amorphous InGaZnO4 (cooled at 3 K/ps), H on metal at an O vacancy holding one H (charge +1)
functional: r²SCAN
remark: such values missed their lab check, which had only other elements; a learned potential made the glass; some sites include a lasting rearrangement of the glass
mean magnitude of the ²H quadrupolar coupling constant C_Q over 21 sites: 0.057 MHz
minimum magnitude of the ²H quadrupolar coupling constant C_Q over 21 sites: 0.028 MHz
maximum magnitude of the ²H quadrupolar coupling constant C_Q over 21 sites: 0.100 MHz
SD (1σ) of abs(C_Q) for ²H over 21 sites: 0.018 MHz
size of the quadrupole coupling C_Q of ²H (mean over the 5 sites where it's bonded to 1 Ga and 1 Zn): 0.072 MHz
size of the quadrupole coupling C_Q of ²H (mean over the 3 sites where it's bonded to 2 In): 0.056 MHz